DFT results

With r2SCAN, we obtain for Pb4Sn3S4Se3 (Cm) (remark: doubtful: the cells may differ in a second way, such as a distortion that only some of them made, so their differences needn't come from the stated change) a calculated ε(lowest unoccupied) − ε(highest occupied) of 0.153 eV.